{"compound": "AlIn₅P₅Sb", "space_group": "Pmm2", "system": "uniaxial [100] strain of +2%", "method": "r²SCAN", "electron effective mass m* [m_0]": 0.08}
{"compound": "GaCuMg₂Se₄", "space_group": "Ama2", "method": "r²SCAN", "electron effective mass m* [m_0]": 0.13}
{"compound": "2H-molybdenum ditelluride", "space_group": "P6₃/mmc", "system": "(112̄0) biaxial strain, ε = +1.5%", "method": "r2SCAN+rVV10", "remark": "doubtful", "electron effective mass m* [m_0]": 0.55}
{"compound": "Cd₂Mg₂SSe₃", "space_group": "P3m1", "method": "GGA-PBEsol", "electron effective mass m* [m_0]": 0.14}
{"compound": "Ga₂Al₅P₆As", "space_group": "R3m", "system": "pressurized to 2 GPa", "method": "r²SCAN", "electron effective mass m* [m_0]": 0.33}
{"compound": "ZrLiCsF₆", "space_group": "P312", "method": "HSE", "remark": "doubtful", "electron effective mass m* [m_0]": 1.25}
{"compound": "Cd₂MgSe₃", "space_group": "P3m1", "method": "PBEsol+D3", "electron effective mass m* [m_0]": 0.10}
{"compound": "Zr2PtS2Se4", "space_group": "P3m1", "method": "r2SCAN+rVV10", "electron effective mass m* [m_0]": 0.58}
{"compound": "Cs₃SO₄H", "space_group": "P4̄3m", "system": "uniaxial [111] strain of +1%", "method": "r²SCAN", "electron effective mass m* [m_0]": 0.53}
{"compound": "GeTiO₃", "space_group": "P4mm", "system": "pressurized to 8 GPa", "method": "OFR2", "remark": "doubtful", "electron effective mass m* [m_0]": 1.00}
{"compound": "InB3Al4N8", "space_group": "R3m", "method": "GGA-PBEsol", "electron effective mass m* [m_0]": 0.59}
{"compound": "SnSeO5", "space_group": "C2/c", "method": "r²SCAN", "electron effective mass m* [m_0]": 0.45}